NiDySi2 (No. 63) by DFT-r2SCAN => permittivity at 633 nm (ε1) 4.6, permittivity at 633 nm (ε2) 18
In4RuBa (No. 51) by DFT-r2SCAN => permittivity at 633 nm (ε1) 0.55, permittivity at 633 nm (ε2) 22
Y3SbSe2 (P-3m1) by r²SCAN+rVV10 => permittivity at 633 nm (ε1) 2.1, permittivity at 633 nm (ε2) 5.0
Ta8Ir (I4/mmm) by DFT-r2SCAN => permittivity at 633 nm (ε1) -5.8, permittivity at 633 nm (ε2) 24
SnAg6Mg (No. 123) by DFT-r2SCAN => permittivity at 633 nm (ε1) -18, permittivity at 633 nm (ε2) 12
PtNi2Y2 (No. 71) by DFT-r2SCAN => permittivity at 633 nm (ε1) -0.56, permittivity at 633 nm (ε2) 22
CaLaGaAl (F-43m) by DFT-r2SCAN => permittivity at 633 nm (ε1) 1.1, permittivity at 633 nm (ε2) 33
SnZn3Pd4Ba2 (No. 115) by DFT-r2SCAN => permittivity at 633 nm (ε1) -8.7, permittivity at 633 nm (ε2) 13
Ni2Sr3Ge3 (No. 63) by DFT-r2SCAN => permittivity at 633 nm (ε1) -1.6, permittivity at 633 nm (ε2) 11
PdTeSe (No. 156) by r²SCAN+rVV10 => permittivity at 633 nm (ε1) -22, permittivity at 633 nm (ε2) 27
Hf2NbN3 (C2/m) by DFT-r2SCAN => permittivity at 633 nm (ε1) -19, permittivity at 633 nm (ε2) 12
BiPt9Zr2 (No. 123) by DFT-r2SCAN => permittivity at 633 nm (ε1) 12, permittivity at 633 nm (ε2) 38
InAu2La2 (No. 127) by DFT-r2SCAN => permittivity at 633 nm (ε1) -5.4, permittivity at 633 nm (ε2) 17
MgTiPd (P4/nmm) by DFT-r2SCAN => permittivity at 633 nm (ε1) -3.7, permittivity at 633 nm (ε2) 25
Zn2RhGe2 (No. 12) by DFT-r2SCAN => permittivity at 633 nm (ε1) -2.5, permittivity at 633 nm (ε2) 27
Bi2InFr (No. 15) by r²SCAN+rVV10 => permittivity at 633 nm (ε1) 14, permittivity at 633 nm (ε2) 12
Al3ZnPt4Sr2 (No. 115) by DFT-r2SCAN => permittivity at 633 nm (ε1) -11, permittivity at 633 nm (ε2) 16
CuYRbSe3 (No. 11) by r²SCAN+rVV10 => permittivity at 633 nm (ε1) 4.1, permittivity at 633 nm (ε2) 1.7
Ta4CoB (P4/mcc) by DFT-r2SCAN => permittivity at 633 nm (ε1) -0.73, permittivity at 633 nm (ε2) 29
AgMgBa (No. 189) by DFT-r2SCAN => permittivity at 633 nm (ε1) -10, permittivity at 633 nm (ε2) 13
Y6PSe3S2 (C2/m) by DFT-r2SCAN => permittivity at 633 nm (ε1) -4.9, permittivity at 633 nm (ε2) 4.2
Al4ZnAg (No. 12) by DFT-r2SCAN => permittivity at 633 nm (ε1) -35, permittivity at 633 nm (ε2) 32
Ir2Sr2Ge (No. 15) by DFT-r2SCAN => permittivity at 633 nm (ε1) 6.7, permittivity at 633 nm (ε2) 15
LaAu4 (I4/mmm) by DFT-r2SCAN => permittivity at 633 nm (ε1) -13, permittivity at 633 nm (ε2) 16